Computed values

TlCoScCl6 (space group C2, #5) / r2SCAN+U+rVV10 / number of 3p electrons per chlorine atom in filled states: 5.5 / mean energy of the filled chlorine 3p states measured from the valence band edge: -2.14 eV